Simulation summary

Within r2SCAN, the (10-10) BaMnP2Se8 surface (space group P-3, trigonal) (10.5 Å thick film) is found to have a mean nearest-neighbour distance of 2.330 angstrom, an extent of the slab's atomic coordinates along the surface normal of 10.02 angstrom and a shortest interatomic distance of 2.134 angstrom. the (10-10) Mn3Sn surface (space group P63/mmc, hexagonal) (4.6 Å thick film) was studied in PBEsol (remark: doubtful), where its mean nearest-neighbour distance equals 2.392 angstrom, its extent of the slab's atomic coordinates along the surface normal equals 3.576 angstrom and its shortest interatomic distance equals 2.304 angstrom. Within r2SCAN, the (001) TiZnBi surface (space group I4/mmm, tetragonal) (13.7 Å thick film) is found to have a mean nearest-neighbour distance of 2.800 angstrom, an extent of the slab's atomic coordinates along the surface normal of 11.36 angstrom and a shortest interatomic distance of 2.685 angstrom. Within r2SCAN, the (100) surface of Ni2Si (space group P4/nmm) (5.1 Å film) is found to have a mean nearest-neighbour distance of 2.229 angstrom, an extent of the slab's atomic coordinates along the surface normal of 3.475 angstrom and a shortest interatomic distance of 2.198 angstrom.